DFT results

r²SCAN+rVV10 gives a single layer of NbOI2-type NbOI2 (at +4% strain along the metal-oxygen chain axis with the other axis held, relaxed from a polar start) (remark: not checked against measurements) a 2D stress along the metal-oxygen chain axis, positive if tensile of 2.65 N/m and a 2-dimensional stress along the halogen-bridged axis, positive when tensile of 0.18 N/m.